| Compound | Symmetry | Case | Theory | Vibrational energy ħω of H in the fixed host (lowest of three modes) [meV] | Vibrational energy ħω of H in the fixed host (middle of three modes) [meV] | Vibrational energy ħω of H in the fixed host (highest of three modes) [meV] |
|---|---|---|---|---|---|---|
| tetragonal Si2W | #139 | H_i, energetically preferred site, H with 2 Si and 2 W neighbors | r²SCAN | 123 | 148 | 162 |